DFT results

[r²SCAN ΔSCF on HSE06 geometries] SiO2 on (11-20)-oriented SiC (4H polytype), Si atom (bonded to 3 C at 1.84 to 1.85 Å; 2.0 Å from the defect's centre; 2.1 Å into the 4H-SiC from the interface) at a C vacancy (charge +2; 3.8 Å into the 4H-SiC from the interface) in a stack (remark: atoms' shifts narrowly missed their lab check; one small model of the interface; the frozen core made Si's shifts 12% too large in test molecules): Si 2p core-level shift (CLS) referenced to the same atom in the defect-free cell = 0.97 eV
[r2SCAN] amorphous InGaZnO_x (In/Ga/Zn molar ratio 1/2/1), O atom (bonded to 2 In and 2 Ga; 3.11 Å from the defect) at an O vacancy (charge 0; the missing O was bonded to 3 Ga; nearest metals Ga at 1.6 Å, Ga at 1.6 Å, Ga at 2.4 Å, Ga at 3.2 Å and Zn at 3.4 Å) (remark: not checked against measurements; a learned potential made the glass; with the core hole its sign may differ): initial-state O 1s core-level binding energy shift relative to the O average in the defect-free film = 0.40 eV, initial-state oxygen 1s core-electron binding energy minus that of the same atom without the defect = 0.12 eV
[PBE0-D3(BJ) on r²SCAN+rVV10 geometries] organosilicate glass (SiCOH) with one methyl group to each Si (modelled as Si22C22O33H66), reaction Si-O + HBr → Si-Br + H-O of one molecule with one Si-O bond, lowest found in a search over such bonds (remark: the same calculation in r2SCAN+rVV10 missed its lab check on reaction energies; the glass is a bond-switching model): energy of reaction from the separated gas molecule and glass, negative when energetically favored = -0.32 eV
[LAK on r²SCAN geometries] amorphous form of Ga2O3, O atom (bonded to 3 Ga; 3.67 Å from the defect) at an O vacancy (charge +2; the missing O was bonded to 3 Ga; nearest metals Ga at 2.4 Å, Ga at 2.4 Å, Ga at 3.0 Å, Ga at 3.2 Å and Ga at 3.5 Å) (remark: such values missed their lab check; a learned potential made the glass; includes a lasting rearrangement of the glass): C_Q (e²qQ/h) of ¹⁷O = 5.04 MHz
[ωB97M-V without VV10//ωB97X-D3(BJ)] gaseous GeF(NH2), name: amidofluorogermanium (remark: not checked against measurements): rotationally averaged electronic polarisability in the static limit = 6.12 Å^3
[r²SCAN+rVV10] a-SiO2 with OH:Si = 1:6 (Si36O75H6 cell), reaction Si-O + NH3 → Si-NH2 + H-O of one molecule with one Si-O bond, for one 1.64 Å Si–O bond chosen for its low-energy transition state, attacked Si coordinated by 4 O, leaving O by 2 Si, Si–O–Si angle 120° (remark: the glass is a bond-switching model): ZPE correction to the energy of the reactant complex (relative to the isolated molecule and pristine glass) = 0.16 eV, ΔZPE‡ relative to the separated gas molecule and glass host = 0.07 eV, ZPE correction to ΔE_rxn (relative to the separated gas molecule and glass) = 0.09 eV
[r²SCAN ΔSCF on r²SCAN+rVV10 geometries] dehydrated amorphous SiO2 surface exposing strained silicon atoms and bearing 1.4 free OH groups per square nanometer, N atom (in C9H17N2Zr; bonded to 2 C and Zr; N-C 1.44 to 1.46 Å, N-Zr 2.05 Å) of reacted ZrCp(NMe2)3 (split into C9H17N2Zr (on O) and C2H6N (on Si)), adsorbed at an areal density of 0.69/nm² (remark: its lab check passed, but had no case like this; one small patch, and a learned potential made the glass; the surface is metastable, as it has a lower form; other products may be lower): N 1s core-level binding energy (CLBE, from the surface's pre-adsorption vacuum level, aligned to one measured peak) = 403.23 eV
[binary-encounter-Bethe (BEB) theory on Hartree-Fock orbitals with an ωB97M-V threshold] gaseous RuF5, name: ruthenium pentafluoride (remark: not checked against measurements; its ionization threshold is unsure; Hartree-Fock's electronic state may differ from DFT's): total electron impact ionisation cross-section at 15 eV = 0.0961 Å², total electron impact ionisation cross-section at 20 eV = 0.574 Å², total electron impact ionisation cross-section at 30 eV = 2.91 Å², total electron impact ionisation cross-section at 50 eV = 5.84 Å², total electron impact ionisation cross-section at 70 eV = 7.22 Å², total electron impact ionisation cross-section at 100 eV = 8.02 Å²